Calculated properties

According to HISS, rhombohedral RbBrF2 [R-3m, No. 166] (under biaxial strain of -0.75% in the (0001) plane) has a calculated VBM–CBM gap of 5.48 eV.

According to HSE06, K2NaCaF6 [Fm-3m] (at 6 GPa) has an average DOS within approximately ±0.2 eV of the Fermi level of 1.065 states/eV per atom.

At the evGW0@r2SCAN level, RbAgCaH4 [I4mm] (on the lattice of RbKCaH4) shows a calculated VBM–CBM gap of 3.73 eV.

At the PBEsol level, MgCdZn2Se4 [R3m] (remark: doubtful) shows an average high-frequency dielectric constant of 6.839 and a directionally averaged long-wavelength refractive index of 2.615.